First-principles data

orthorhombic Pb4GeSn3 (Amm2) (under biaxial strain of -2.4% in the (010) plane) was studied in DFT (PBEsol), where its volume equals 35.4 Å³ per atom.

Within optB88-vdW, rhombohedral PbSnSe2 (R3m) is found to have a volume of 29.7 Å³ per atom.

V3P (Pm-3n) was studied in optB88-vdW, where its volume equals 12.4 Å³ per atom.

tetragonal ZrTiCu (P4/mmm) was studied in r2SCAN meta-GGA, where its volume equals 17.2 Å³ per atom.

Within DFT (PBEsol), orthorhombic Rb3CuI2 (Immm) (under biaxial strain of +1% in the (001) plane) is found to have a volume of 47.2 Å³ per atom.

Within MS-PBEl, Ta6CN2 (P-31m) is found to have a volume of 13.4 Å³ per atom.

Within sX-LDA, Cs2PdH2 (I4/mmm) is found to have a volume of 24.6 Å³ per atom.

trigonal Be4Zn4S7Se (P3m1) was studied in r2SCAN meta-GGA, where its volume equals 17.4 Å³ per atom.